Mn3WO6 (R3) / r2SCAN+U shifted to the HSE06 gap / no(589 nm): 2.39 / refractive index at 589 nm for light polarized along c: 2.35